Computed values

## O₂Si≡Si• centre near the SiO$_{2}$/Si(110) interface, 1.4 Å into the amorphous SiO2 from interface 1, total charge 0, reaction: Si• + H2O → Si-OH + H
HSE06 results
remark: one path at one site in one model; the released atom ends up bonded, not free; an end point may not be fully relaxed; the path dips below its start; not checked against measurements
reaction energy: -0.53 eV

## normal Si-O bond near the interface of a-SiO$_{2}$ on a-InGaZnO$_{4}$, 0.1 Å into the amorphous InGaZnO4 from interface 2, total charge 0, reaction: Si-O + H2 → Si-H + H-O
HSE06 results
remark: one path at one site in one model; an end point may not be fully relaxed; the path dips below its start; the path dips below its end; the products have a lower arrangement; not checked against measurements
reaction energy: 1.27 eV

## a Ga dangling bond (backed by two As and one O) near the interface of Al2O3 on cation-terminated In0.5Ga0.5As(001), 0.5 Å into the In0.5Ga0.5As from interface 1, the upper cation-terminated (001) face of In0.5Ga0.5As against Al2O3, total charge +1, reaction: Ga-H + H in a bond of the channel → bare Ga + H2
HISS results
remark: one path at one site in one model; the bonds that change differ from those named; the reactants have a lower arrangement; the products have a lower arrangement; not checked against measurements
reaction energy: -0.16 eV

## regular Si-N bond near the interface of nitrided SiO2 on 4H-SiC(11-20), 0.8 Å into the 4H-SiC from interface 1, total charge 0, reaction: among the atoms of Si-N + HF, a step that breaks F-H and forms Si-F and N-H
r²SCAN results
remark: one path at one site in one model; not checked against measurements
reaction energy: 0.45 eV

## a Si dangling bond (backed by three N) near the interface of Si3N4 on the polar faces of GaN, 5.1 Å into the amorphous Si3N4 from interface 2, the N face, (000-1), of GaN against Si3N4, total charge 0, reaction: among the atoms of Si-H + NH3, a step that breaks Si-H, Si-H and N-H and forms Si-H, Si-H and H-N
RPBE results
remark: one path at one site in one model; not checked against measurements
reaction energy: 0.00 eV